Compound  Case  Method  r_min(N–Sb), charge state q = -1 [Å]  off-centre displacement of the N atom at charge -1 [Å]
antimonselite (antimony selenide)  N_Se, on the 4c site with 3 Sb neighbours at a mean 2.87 Å  DFT-HSE06  2.10  0.83